amorphous HfO2 with 6.7 OH per nm², reaction O-H* + Hf(OtBu)4 → O-Hf(OtBu)3* + tBuOH (Hf(OtBu)4 = tetrakis(tert-butoxo)hafnium) at a full inhibitor layer of butylphosphonic acid (bound by BuPO3H2 + OH* → PC4H10O3* + H2O; 3.3 per nm²), 1.19 nm² cell
functional: HSE06-D3(BJ)//r2SCAN+rVV10
remark: not checked against measurements; crowded by its periodic images; from a constrained structure, not a true saddle; one patch of a glass that a learned potential made; other bonds change too
Ea from the adsorbed state: 7.38 eV

cubic BAs, Al_i, q = +1, defect density 1×10²⁰ cm⁻³, RTA at 300 K, without phonon-carrier scattering
functional: PBEsol (partly with r2SCAN force constants) + T-matrix and Boltzmann transport
remark: the same calculation in r2SCAN missed its lab check on dopants that give free carriers; rough, as its electronic state depends on the k-points; the force constants are rough
phonon frequency at 50% cumulative lattice thermal conductivity: 1.9 THz
phonon mean free path at 50% cumulative thermal conductivity: 920 nm

amorphous 1:3:6 indium-gallium-zinc oxide, O atom (neighbours Zn at 1.93 Å (which has 4 O), Zn at 1.99 Å (4 O), Ga at 2.06 Å (5 O), In at 2.12 Å (6 O)), quenched structure 4, no defects, broadening of 1 eV, energy axis shifted so the ZnO peak matches experiment
functional: r2SCAN with a full core hole
remark: not checked against measurements; a learned potential made the glass
σ_peak (O K-edge absorption, 1st of 2 peaks): 1.00 Mb
O K-edge XAS intensity at the top of peak 2 of 2 (as a cross section): 0.91 Mb

In3AlAs4 (space group P-43m, #215), Ta_Al, ordered alloy
functional: r2SCAN+rVV10
remark: the spin is unsure
number of unpaired electrons (q = +2): 0.0
number of unpaired electrons (q = +1): 1
number of unpaired electrons (q = 0): 2
Ta local moment for q = +1 (PAW sphere): 0.62 μ_B
Ta local moment for q = 0 (PAW sphere): 1.15 μ_B

HfCl4 adsorbed on bare GaN(10-10), coverage 1.01 per nm², intact
functional: rev-vdW-DF2//r2SCAN+rVV10
remark: not checked against measurements
adsorption energy (negative if bound): -3.43 eV

B6P (space group R-3m, #166)
functional: optB88-vdW//rev-vdW-DF2
remark: not checked against measurements
heat of formation (from α-boron and black phosphorus): -0.31 eV per atom

CH3 adsorbed on the Ni (111) facet
functional: detailed balance with unit sticking on optB88-vdW//rev-vdW-DF2
remark: the same calculation in rev-vdW-DF2 missed its lab check on binding energies
base-10 logarithm of the desorption rate constant in s⁻¹ at 200 °C: -4.7
base-10 logarithm of the desorption rate constant in s⁻¹ at 300 °C: -1.0
base-10 logarithm of the desorption rate constant in s⁻¹ at 400 °C: 1.5

thermal ALD of Mo on Mo(110) from Mo(PhEt)2, then H2O2, doses: 10 Pa for 2 s then 100 Pa for 10 s, with 5 s purges, PhEt: ethylbenzene
functional: a mean-field microkinetic model on r2SCAN+rVV10//rev-vdW-DF2 (worse than guessing on published processes)
remark: this model missed its lab check; the model has no sink for the precursor's carbon, so any that stays limits growth; saturation is unsure, as dense layers rebuild the surface; no growth of Mo, with solid MoO2 favoured; that may be false, as this functional puts deposition too far uphill; the lack of growth may be false, as a ligand can't leave in the model
net Mo loading per cycle at T = 200 °C: 0.00 atoms/nm²
net Mo loading per cycle at T = 300 °C: 0.00 atoms/nm²

biaxially strained (−3.0%) clean Si(001)-(2×1), reaction SiHCl3(g) → SiHCl2* + Cl* (dissociative adsorption; the two halves go to the two atoms of one dimer) at whichever two nearby dimer atoms give the lowest path (bare Si and bare Si), surface cell area 2.22 nm²
functional: transition-state theory on rev-vdW-DF2//r2SCAN+rVV10
remark: r2SCAN+rVV10 missed its lab check on barriers
log10 of the gas-surface reaction rate in s⁻¹ per free site at a reactant gas pressure of 1 Torr and 400 °C: 1.9
log10 of the gas-surface reaction rate in s⁻¹ per free site at a reactant gas pressure of 1 Torr and 600 °C: 1.8
log10 of the gas-surface reaction rate in s⁻¹ per free site at a reactant gas pressure of 1 Torr and 800 °C: 1.8
log10 of the gas-surface reaction rate in s⁻¹ per free site at a reactant gas pressure of 1 Torr and 1000 °C: 1.7
log10 of the surface reaction rate constant in s⁻¹, starting from the adsorbed state, at 400 °C: 10.3
log10 of the surface reaction rate constant in s⁻¹, starting from the adsorbed state, at 600 °C: 10.6

bare RuAl(110), Cl atom (in Cl3Hf; bonded to Hf, and to Ru of the surface) of reacted HfCl4 (split into Cl3Hf (on Al and Ru) and Cl (on Al and Ru)), coverage 1.00 per nm²
functional: r2SCAN ΔSCF on r2SCAN+rVV10 geometries
remark: its lab check passed, but had no case like this; other products may be lower
Cl 2p3/2 binding energy (referenced to the Fermi level, calibrated to one measured line): 198.90 eV

wurtzite AlN, V_Al-H_i associate, charge +1, spin 3/2, about Cs symmetry, nucleus: Al with 4 N at 1.87 to 1.89 Å, 1.89 Å from the atom with the most spin, mean of 2 alike
functional: HSE
remark: a state with opposed spins is lower; the ground state is unsure; the isotropic part lacks core polarization
²⁷Al principal hyperfine constant Aii (smallest in magnitude): -9.06 MHz
intermediate-magnitude principal value of the ²⁷Al hyperfine tensor: -9.79 MHz
principal ²⁷Al hyperfine coupling of largest magnitude: -10.1 MHz

bare Ru(0001), reaction Hf(OtBu)4 → Hf(OtBu)3* + OtBu* (Hf(OtBu)4 = tetrakis(tert-butoxo)hafnium) at a full inhibitor layer of aniline (bound by aniline → C6H6N* + ½ H2; 1.9 per nm²), 1.57 nm² cell
functional: optB88-vdW//r2SCAN+rVV10
remark: not checked against measurements
transition-state level, with the zero of energy at the separated reactants: -0.59 eV
Ea from the adsorbed state: 0.85 eV
ETS(inhibited) − ETS(uninhibited), each at its best site: 1.33 eV
ΔE, separated reactants → adsorbed products: -0.99 eV

gas-phase fragmentation of SbHF⁺ to F⁺ and neutral SbH
functional: ωB97M-V//ωB97X-D3(BJ)
remark: not checked against measurements
0 K dissociation energy: 12.97 eV

TiAl3 (space group I4/mmm, #139), brittle cleavage parallel to the (110) crystallographic plane, D022 structure, cut between atomic planes 1.35 Å apart, with Al outermost on one side and Ti and Al on the other
functional: RPBE on rescaled r2SCAN geometries
remark: not checked against measurements; may be of another magnetic state; may depend on the slab's thickness
relaxed work of separation W_sep in the 1×1 surface cell (both surfaces combined): 2.94 J m-2

rutile TiO2 codoped with 1 Al_Ti and 1 F_O per 8 f.u., lowest-energy configuration found, (101) film coherently strained to MoO2, space group P1, ideal rutile axes
functional: GGA-PBEsol
remark: not checked against measurements; for one orientation of the dopants
lattice parameter a: 4.649 Å
b lattice parameter: 4.846 Å
lattice parameter c: 2.899 Å
cell volume divided by the number of formula units: 32.62 Å³
greatest deviation of any interaxial angle from 90°: 2.4 °

[Hf(HO2)2(OH)2(H2O)2] dissolved in water, distorted pentagonal bipyramidal, singlet, ligand bound by 2 O and 1 OH, protonated at O and coordinated O; ligand, in any protonation state: peroxide
functional: ωB97M-V/SMD//B3LYP-D4 with no outer waters
energy of the highest occupied molecular orbital: -9.862 eV
LUMO energy (may be a diffuse state): 0.639 eV
gas-to-solution transfer energy (continuum solvent model): -231.8 kJ/mol
electric dipole moment (μ): 16.45 D